Within B3LYP-D4/C-PCM with no outer waters, [Zr(C$_{7}$H$_{3}$NO$_{4}$)(OH)$_{2}$(H$_{2}$O)$_{2}$]⁰(aq) (pentagonal bipyramidal, singlet, ligand bound by 2 carboxyl O and 1 ring N; ligand, in any protonation state: dipicolinate) is found to have a longest Zr–OH2 bond length of 2.337 angstrom.